Task: estimate the HSE result for an adatom of Bi on free-standing monolayer 1T-ZrS2 (remark: the spin is unsure; such sites, shapes and spins missed their lab check).
Answer: total spin magnetisation (q = +1) 0.0 μ_B

Q: What does r²SCAN+rVV10 give for the etch step (*Si)2(*SiH)GeF + HF(g) + H2O(g) → (*Si)(*SiH)GeF2 + *SiH + H2O(g) (HF breaking the Ge-Si back bond, with H2O as the proton's relay; Ge in place of the reacting Si atom) on Si(100)-(2×1):H with one H on each dimer atom (1.18 nm² cell)?
A: The ν_imag of the transition state (lower bound) is 868 cm⁻¹.

Task: estimate the DD-PBE0 on HSE06 geometries result for a missing zinc atom next to an aluminum substitutional on zinc in zincite (zinc oxide) (charge 0, spin 1/2, about C1 symmetry, nucleus: Zn with 4 O at 1.93 to 2.00 Å, 2.0 Å from the atom with the most spin) (remark: the isotropic part lacks core polarization).
Answer: isotropic part of the zinc-67 hyperfine coupling -17.9 MHz and ⁶⁷Zn anisotropic hyperfine constant b (A∥ = a + 2b) -1.70 MHz

Q: What does PBEsol ΔSCF on r²SCAN+rVV10 geometries give for an F atom (in F5W; bonded to W, and to Hf of the surface; F-W 1.93 Å, F-surface Hf 2.39 Å) of reacted WF6 (split into F5OW (with O from the slab, on Hf) and F (on Hf)) on clean monoclinic HfO2(001) slab (coverage 0.95 per nm²) (remark: not checked against measurements; the surface is metastable, as it has a lower form; other products may be lower)?
A: The chemical shift ΔEb of the fluorine 1s binding energy relative to fluorine bonded to tungsten in WF6 vapour is -1.04 eV.